Calculated properties

We ran HISS on In substituting for Hf near the a-HfO$_2$/a-InGaZn$_4$O$_7$ interface (d = 6.0 Å from interface 2 into a-HfO$_2$, local coordination 6 × O) (remark: one site in one model; involves a charge at which the stack's own anions bond to each other; the same calculation in HSE06 missed its lab check) and found that its ε(+1/-1) − E$_{VBM}$, a-InGaZn$_4$O$_7$ is 2.16 eV. We ran HISS on N substituting for O near the a-Al$_2$O$_3$/a-InGaZn$_4$O$_7$ interface (a-InGaZn$_4$O$_7$ side of interface 1, d = 6.4 Å) (remark: one site in one model; a metastable level in HSE06; a nearby site is lower; a lower state of another sort isn't counted; includes a wider rearrangement of the stack; the same calculation in HSE06 missed its lab check) and found that its ε(+5/+4) − E$_{VBM}$, a-InGaZn$_4$O$_7$ is 1.97 eV.